r²SCAN run on ordered Ba0.25Sr0.25Ca0.5O2 in C2/m, #12 (remark: doubtful: the cell and its end members may not have kept one structure) finished: enthalpy of mixing ΔH_mix from the C2/m end members SrCaO4 and BaCaO4 = 10.58 meV atom⁻¹